DFT results

compound, case, theory, result
180° wall with an (010) wall plane in the polar o-phase (Pca2_1) of Hf0.5Zr0.5O2, "with the tetragonal pattern kept and the polar layers shifted by half a cell, cations ordered in planes that alternate along c, at -3% biaxial strain across the polar axis", r²SCAN+rVV10, mean bond length d_av of Hf away from the domain wall 2.118 angstrom; mean bond length d_av of Zr away from the domain wall 2.134 angstrom; d_mean(Hf) at the domain wall 2.151 angstrom; d_mean(Zr) at the domain wall 2.167 angstrom; mean bond length l_av of Hf at the top of the barrier to domain-wall motion 2.180 angstrom; mean bond length l_av of Zr at the top of the barrier to domain-wall motion 2.207 angstrom
180° wall with an (010) wall plane in the polar o-phase (Pca2_1) of HfO2, "with the tetragonal pattern reversed and the polar layers in register, which is locally Pbca, strained across the polar axis by +3% along a and 0% along b", r²SCAN+rVV10, mean bond length d_av of Hf away from the domain wall 2.160 angstrom; d_mean(Hf) at the domain wall 2.157 angstrom; mean bond length l_av of Hf at the top of the barrier to domain-wall motion 2.199 angstrom